Simulation summary

When an O substitutional on P next to an O substitutional on P in zinc-blende InP (lowest-energy structure taken separately for each charge) is calculated with DFT-r2SCAN, the (2+/0) CTL above the VBM is 0.37 eV, the dε(+2/0)/dP, referenced to the VBM is -45 meV/GPa and the shift per unit pressure of the (+2/0) trap depth measured from the conduction band edge, EC − ET is 130 meV/GPa.
We ran rev-vdW-DF2 on a vacancy of Zr in free-standing monolayer ZrNCl (β) (remark: such values missed their lab check) and found that its (0/1-) CTL above the VBM is 1.25 eV, its (0/1-) CTL below the CBM is 0.66 eV, its ε(0/-1) vs. vacuum is -5.63 eV, its (1-/2-) CTL above the VBM is 1.78 eV, its (1-/2-) CTL below the CBM is 0.13 eV and its ε(-1/-2) vs. vacuum is -5.10 eV.
We ran DD-RSH-CAM on a Zn substitutional on Al in monoclinic Al₇BN₈ (Cm, No. 8) (ordered compound, not a random alloy, Wyckoff site 4b, 4 × N at d_avg = 1.90 Å) (remark: this method missed its lab check) and found that its (3+/2+) CTL above the VBM is 0.52 eV, its (3+/2+) CTL below the CBM is 5.39 eV, its (2+/1-) CTL above the VBM is 1.81 eV and its (2+/1-) CTL below the CBM is 4.11 eV.
We ran r²SCAN+rVV10+SOC on Ti adatom on free-standing monolayer 2H-MoSe₂ (remark: such values missed their lab check) and found that its (2+/1+) CTL above the VBM is -0.11 eV, its (2+/1+) CTL below the CBM is 1.58 eV, its ε(+2/+1) vs. vacuum is -5.59 eV, its (1+/0) CTL above the VBM is -0.08 eV, its (1+/0) CTL below the CBM is 1.54 eV and its ε(+1/0) vs. vacuum is -5.56 eV.
When a F substitutional on O in monoclinic ZrO₂ (lowest-energy structure taken separately for each charge) is calculated with HSEsol (remark: not checked against measurements), the (1+/0) CTL above the VBM is 5.12 eV, the dε(+1/0)/dP, referenced to the VBM is 23 meV/GPa and the shift per unit pressure of the (+1/0) trap depth measured from the conduction band edge, EC − ET is -16 meV/GPa.
We ran DFT-r2SCAN on Ag on Sn's site in rutile SnO2 (P42/mnm) (in its lowest form at each charge) (remark: not checked against measurements) and found that its (1+/0) CTL above the VBM is 0.29 eV, its dε(+1/0)/dP, referenced to the VBM is 15 meV/GPa and its shift per unit pressure of the (+1/0) trap depth measured from the conduction band edge, EC − ET is 39 meV/GPa.
When an As substitutional on Hf in monoclinic HfO₂ (P2₁/c, No. 14) (total magnetic moment 1 μB for q = 0 and 0 μB for q = -1) is calculated with HISS (remark: one charge is never the lowest (negative U); this method missed its lab check), the (0/1-) CTL above the VBM is 2.34 eV and the (0/1-) CTL below the CBM is 4.24 eV.
We ran DFT-HSE06 on an Al substitutional on Ti in rhombohedral ordered PbZr₀.₅Ti₀.₅O₃ (R3m, No. 160) (remark: a lower state may be missing; the host's gap is unsure; not checked against measurements) and found that its (1+/1-) CTL above the VBM is 0.22 eV and its (1+/1-) CTL below the CBM is 3.70 eV.